Formula & Symmetry & Case & Method & Plasma frequency ω_p of the free electrons [eV] \\
\hline
Na2PdSn3 & P4/mmm & - & r²SCAN+rVV10, from the optical spectrum & 5.96 \\
rhombohedral Y2MgAl3 & R-3m & - & r²SCAN, from the optical spectrum & 3.94 \\
orthorhombic SrCuO2 & Cmcm & - & r²SCAN, from the optical spectrum & 3.17 \\
hexagonal Laves phase ZrAl2 & - & wavelength: 250, thickness: 10 & PBE, from the optical spectrum & 2.20 \\
orthorhombic Y4HgTe3 & Cmmm & - & r²SCAN+rVV10, from the optical spectrum & 2.57 \\
tetragonal PdCuAl4 & P4/mmm & - & r²SCAN, from the optical spectrum & 7.70 \\
Li2Ca3N6 & P63/mcm & - & r²SCAN+rVV10, from the optical spectrum & 2.72 \\
hexagonal SrGaGe & P-6m2 & - & r²SCAN, from the optical spectrum & 4.47 \\
O1-LiTiS2 & - & - & r²SCAN+rVV10, from the optical spectrum & 2.55 \\
orthorhombic YThTe4I & Amm2 & - & r²SCAN+rVV10, from the optical spectrum & 3.68 \\
trigonal PbNb2CCl2 & P-3m1 & - & r²SCAN+rVV10, from the optical spectrum & 4.13 \\
orthorhombic NbPt2 & Immm & wavelength: 633, thickness: 10 & r²SCAN, from the optical spectrum & 6.35 \\
Mg2TiRu2 & I4/mmm & wavelength: 633, thickness: 10 & PBEsol, from the optical spectrum & 4.15 \\
tetragonal LiAcBi2Te & P4/nmm & wavelength: 633, thickness: 10 & r²SCAN, from the optical spectrum & 5.54 \\
tetragonal V5S4 & I4/m & - & r²SCAN, from the optical spectrum & 2.84 \\
tetragonal Li3Pb4 & P4/mmm & - & r²SCAN, from the optical spectrum & 9.05 \\
rhombohedral Ca2Si2I & R-3m & - & r²SCAN+rVV10, from the optical spectrum & 4.18 \\
orthorhombic BiThTe & Cmcm & - & r²SCAN+rVV10, from the optical spectrum & 3.03 \\
tetragonal SrLa2Cd2H2 & I4/mmm & wavelength: 633, thickness: 10 & r²SCAN, from the optical spectrum & 4.13 \\
Ba3Ca2Au2Te2 & R-3m & wavelength: 633, thickness: 10 & PBEsol, from the optical spectrum & 1.46 \\
trigonal K2Lu3Zn6Ge4 & P-3m1 & wavelength: 633, thickness: 10 & r²SCAN, from the optical spectrum & 3.01 \\
cubic PtGaAl & F-43m & wavelength: 633, thickness: 10 & r²SCAN, from the optical spectrum & 8.34 \\
trigonal SrHf2N3 & P-3m1 & - & r²SCAN+rVV10, from the optical spectrum & 4.89 \\
cubic YSn3 & - & - & r²SCAN, from the optical spectrum & 7.66 \\
simple cubic BaBiO3 & - & - & r²SCAN, from the optical spectrum & 4.06 \\
Tl2Mg3Cl6 & P-3m1 & - & r²SCAN+rVV10, from the optical spectrum & 3.46 \\
half-Heusler MgNiSb & - & - & r²SCAN, from the optical spectrum & 5.88 \\
SrCaCu2O4 & P4/mmm & - & r²SCAN, from the optical spectrum & 4.24 \\
monoclinic RaBaCu4As4 & C2/m & - & r²SCAN, from the optical spectrum & 4.28 \\
Ba2Sb3 & Immm & - & r²SCAN+rVV10, from the optical spectrum & 3.80 \\
Y2PtAu & Fm-3m & wavelength: 633, thickness: 10 & PBEsol, from the optical spectrum & 5.83 \\